Calculated properties

crystal & space group & system & theory & remark & result \\
\hline
the reaction H2* + Cl* → HCl* + H* on Ni/Si-terminated NiSi(111) precovered with 6.9 Cl per nm² & - & 1.16 nm² cell & harmonic transition-state theory on r2SCAN+rVV10//rev-vdW-DF2 & the same calculation in rev-vdW-DF2 missed its lab check on clean surfaces' barriers; the layer rearranges into a higher form than its reference, and a lower one may exist & base-10 logarithm of the per-site forward rate constant in s⁻¹ at 200 °C and unit coverages 0.3; base-10 logarithm of the per-site forward rate constant in s⁻¹ at 300 °C and unit coverages 1.9; base-10 logarithm of the per-site forward rate constant in s⁻¹ at 400 °C and unit coverages 3.0; log10 of the backward rate constant in site⁻¹ s⁻¹ at 300 °C and unit coverages 8.2 \\
GeSe with an amorphous structure & - & reaction Ge-Ge + H2 → Ge-H + H-Ge of one molecule with one Ge-Ge bond, at one representative 2.55 Å bond, attacked Ge coordinated to 2 Se and 2 Ge, leaving Ge coordinated to 3 Se and 1 Ge at 105°, 115° and 132° to that bond & transition-state theory on r2SCAN+rVV10 & not checked against measurements; a learned potential made the glass; other bonds change too; a higher saddle may lie on the way; no tunnelling or back reaction & log10 of the pre-exponential factor in s⁻¹ at 25 °C, including the zero-point contribution 13.3; log10 rate coefficient (s⁻¹, molecule already at the bond, 400 °C) 4.4; log10 of the pre-exponential factor in s⁻¹ at 400 °C, including the zero-point contribution 12.7; log10 rate coefficient (s⁻¹, molecule already at the bond, 900 °C) 7.7; log10 of the pre-exponential factor in s⁻¹ at 900 °C, including the zero-point contribution 12.4 \\
SiH3 adsorbed on Si-terminated PtSi(011) (axes b < a < c) precovered with 3.8 CH3 per nm² & - & slab area 1.58 × 10⁻¹⁴ cm² per cell & rev-vdW-DF2 & - & nearest-neighbour distance from adsorbate Si to surface Si 2.35 Å; intramolecular Si–H bond length of the adsorbed species 1.50 Å \\
amorphous In-Ga-O with In:Ga = 2:1 & - & O atom (bonded to 3 In and 1 Ga; 2.90 Å from the defect) at an O vacancy holding one H (charge -1; as H on metal; the missing O was bonded to 2 In and 2 Ga; nearest metals In at 1.9 Å, Ga at 2.1 Å, In at 2.2 Å, Ga at 2.3 Å and Ga at 3.4 Å) & LAK on r2SCAN geometries & such values missed their lab check; a learned potential made the glass; it may ionize in a larger cell; metals trap two of the electrons, and in HSE06 such forms are almost never as stable as charge +1; includes a lasting rearrangement of the glass & ¹⁷O quadrupole coupling constant (C_Q) -2.78 MHz \\
Si(111) surface with each topmost Si atom bonded to one Br atom & - & etch step (*Si)3SiBr + HCl(g) → (*Si)2SiBrCl + *SiH (HCl breaking the Si-Si back bond), simulation box with 1.15 nm² in-plane area & HSE06-D3(BJ)//r2SCAN+rVV10 & not checked against measurements & reactant adsorption energy (negative if bound) -0.19 eV; reaction energy ΔE$_{r}$ (product relative to isolated reactants) 1.93 eV \\
h-BN-like ZnO with 4.17% Hf and 4.17% compensating vacancies on the cation sublattice, constrained to be planar & - & fully relaxed, single Zn$_{44}$Hf$_{2}$O$_{48}$ SQS & DFT (LDA) & not checked against measurements & energy relative to the wurtzite-type (B4) structure 84.5 meV per formula unit \\
fluorine substituting for oxygen in amorphous InGaZnO$_{4}$ with a low density of 5.53 g/cm³ & - & O position, pre-defect bond distances (Å): 1.86 (Ga), 1.94 (Zn), 2.32 (In), 2.40 (In) & DD-PBE0 & a learned potential made the glass; not checked against measurements; one site in one model & Fermi level, counted upwards from the conduction band minimum, at which the ion takes two electrons and parts into a neutral O vacancy and a distant ion (charge +1) -0.02 eV \\
Si$_{0.5}$Ge$_{0.5}$(100)-(2×1) with its dimer atoms each bearing one H & - & etch step (*Ge)SiF3 + HF(g) + H2O(g) → *GeH + H2O(g) + SiF4(g) (HF breaking the last Si-Ge back bond, with H2O as the proton's relay; once the site has reacted with 2 HF), initial Si site coordination: 3 F at 1.58/1.59/1.59 Å + 1 Ge at 2.37 Å, A$_{cell}$ = 1.22 nm² & HSE06-D3(BJ)//r2SCAN+rVV10 & not checked against measurements; one random arrangement of the alloy & coadsorption energy of the two molecules before reaction (negative = bound) -0.76 eV; ΔE (separated reactants → separated products) -1.13 eV; reaction energy before product desorption, relative to the separated reactants -1.66 eV; co-desorption energy of the two gaseous products 0.53 eV \\
IrO adsorbed on the Ir(100) surface & - & - & rev-vdW-DF2 & this method missed its lab check & formation energy, ΔE$_{form}$, using solid Ir, H$_{2}$O gas and H$_{2}$ gas as references 0.25 eV \\
initially bare HfN(100), after adsorbing 2.5 F per nm² & - & reaction F(g) → F(surface), 0.81 nm² cell & r2SCAN+rVV10 & not checked against measurements & mean ΔE$_{rxn}$ from zero up to this coverage -6.39 eV \\
interfacial Ti in the Ir(111)/N-TaN(0001) coincidence interface (N-terminated TaN, WC structure type) & - & energetically preferred site, 1.02 nm² of interface per solute atom, 16:13 surface cells matched at 13.9°, mismatch strain of 2.7% and 2.7% taken up by TaN & DFT (r2SCAN) & an idealized interface, with no sites tried inside the TaN & r$_{min}$(Ti–N) measured from the solute 2.05 Å; r$_{min}$(Ti–Ir) measured from the solute 2.63 Å; Bader partial charge of the Ti impurity atom 1.74 e; Voronoi cell volume of the Ti solute 13.5 Å^3 \\
4H-carborundum & P6$_{3}$mc & V$_\text{Si}$–C$_\text{Si}$ pair, hk configuration on Si sites, total magnetic moment 2 μ_B for q = -2 and 1 μ_B for q = -3 & hybrid DFT (HSE06) & the spin is unsure; such barriers missed their lab check, and real ones can be far lower & electron capture barrier from Marcus theory (initial charge state -2) 0.00 eV \\
a single P adatom on monolayer h-BN & - & - & DFT-PBEsol & the same calculation in r2SCAN+rVV10 missed its lab check on barriers; the search for paths was incomplete; a saddle lies slightly off the traced path; the saddle is unconfirmed; assumes that the spin changes freely along the path; functionals disagree on its spin & lowest-barrier direction's hop activation energy 0.192 eV \\
an As vacancy near the interface of HfO2 on GaAs(110) & - & 7.1 Å into the GaAs from interface 1, the upper (110) face of GaAs against HfO2, at a site bonded to 4 Ga & hybrid DFT (HSE06) & one site in one model & spin-only total magnetic moment of the supercell, charge state 0 1 Bohr magnetons; closest Ga–Ga distance across the vacancy at charge 0 2.80 Å; maximum Hirshfeld spin moment on a single atom (Ga), charge state 0 0.34 Bohr magnetons \\
SiH3Cl adsorbed on Si-terminated TaSi2(10-12) precovered with 15.7 F per nm² & - & 1.53 nm² cell & rev-vdW-DF2 & this method missed its lab check on clean surfaces; the surface itself rearranges; the layer rearranges into a lower form than its reference; an adsorbed state may be short-lived; it may split as it lands; the layer has a lower arrangement that the search missed; the search may have missed a lower arrangement of the layer; may include a further rebuilding of the surface & E$_{ads}$ (negative if bound) -0.38 eV \\
sapphire (aluminum(III) oxide) & - & Ru$_\text{i}$, charge +1, spin 1/2, about Ci symmetry, nucleus: Al with 6 O at 1.81 to 2.13 Å and 1 Ru at 2.24 Å, 2.24 Å from the atom with the most spin, mean of 2 alike & DD-PBE0 on HSE06 geometries & the isotropic part lacks core polarization & a$_{iso}$(²⁷Al) -15.1 MHz; b(²⁷Al) = (A$_{∥}$ − A$_{iso}$)/2 0.98 MHz \\
individual Mg atom on the (110) surface of Al & - & - & r2SCAN+rVV10 & - & energy change on exchange with a surface atom -0.326 eV \\
hexacoordinate site on the (100) face of ScF$_{3}$ & - & reaction Sc* + 3 F* + 3 HBr(g) → Sc vacancy + ScBr3(g) + 3 HF(g) at a top Sc atom (originally bonded to 6 F), periodic surface cell, 1.62 nm² in area & ωB97M-V//r2SCAN+rVV10 & r2SCAN+rVV10 missed its lab check on which materials etch; includes a rearrangement of the surface; the vacancy's form may be peculiar to r2SCAN+rVV10 & total reaction energy per atom removed 4.94 eV \\
the aqueous cleavage of the Si-Si bond of SiH(OH)2-SiH3 (a cluster model of silicon) by F⁻ with NH4⁺ & - & 3 further explicit waters, etchant at 1 mol/L, its parts already together, associative path & ωB97M-V/C-PCM//B3LYP-D4 & this method missed its lab check; the change with temperature is unreliable & decadic logarithm of the Eyring–Polanyi rate per bond in s⁻¹ at 80 °C with the pre-formed etchant complex at 1 mol dm⁻³ 5.2 \\
AlH(CH3)2 adsorbed on Al-terminated RuAl(100) precovered with 1.9 dmbd per nm² & - & 1.61 nm² cell, dmbd: 2,3-dimethylbutadiene & optB88-vdW//rev-vdW-DF2 & the same calculation in rev-vdW-DF2 missed its lab check on clean surfaces; the clean surface's cell may differ in width & shift in adsorption energy vs. the clean surface (positive if weaker) 0.18 eV \\
α-cristobalite SiO2(101) with 4.9 single silanols per nm² & - & O atom (in C4H13N2O3Si; bonded to 2 O) of the adsorbed product of the step O-SiH(NMe2)2* + O3 → O-Si(NMe2)2(OOOH)* (earlier: SiH(NMe2)3 binds at O-H and loses NMe2 as HNMe2), coverage 0.61 per nm² & r2SCAN ΔSCF on r2SCAN+rVV10 geometries & not checked against measurements; the product may have lower forms & initial-state part of the O 1s shift (relative to O bonded to 2 O in gaseous O3) -4.27 eV \\
beta-gallium sesquioxide & - & F$_\text{O}$–Ca$_\text{Ga}$ pair, spin-1/2 center with net charge +1 and roughly C1 symmetry, on the oxygen site surrounded by 3 Ga at 1.91 Å on average and the gallium site surrounded by 6 O at 2.00 Å on average & hybrid DFT (HSE06) & - & spin population summed over all Ca atoms 0.00 electrons; spin population summed over all F atoms 0.00 electrons; spin population summed over all Ga atoms -0.01 electrons; spin population summed over all O atoms 1.02 electrons \\
amorphous 2:1:3 indium-gallium-zinc oxide & - & H atom (neighbours Zn at 1.63 Å (which has 3 O), Zn at 1.66 Å (4 O); nearest O at 2.44 and 2.51 Å) at interstitial H (charge -1; as H on metal; nearest metals Zn at 1.6 Å, Zn at 1.7 Å, Zn at 2.8 Å, Zn at 2.8 Å and Ga at 3.0 Å) & DFT (r2SCAN) & such values missed their lab check, which had only other elements; a learned potential made the glass; usually not the lowest form at this charge & nuclear quadrupole coupling constant C_Q of ²H 0.062 MHz; quadrupolar asymmetry parameter η$_{Q}$ 0.49 \\
free-standing (011)-oriented film of polar orthorhombic HfO$_{2}$ (Pmn21, 5 cation layers thick) & - & indexed on a 3.4 × 5.1 × 3.8 Å cell, at -1.5% biaxial strain, bare, faces named by its polarization as cut & r2SCAN+rVV10 & not checked against measurements; the film left that phase as it relaxed, and what it became depends on the search & avg. cation Bader charge, cation layer no. 1 from positive polar face 2.63 e; avg. cation Bader charge, cation layer no. 2 from positive polar face 2.66 e; avg. cation Bader charge, cation layer no. 3 from positive polar face 2.65 e; avg. cation Bader charge, cation layer no. 4 from positive polar face 2.66 e; avg. cation Bader charge, cation layer no. 5 from positive polar face 2.63 e \\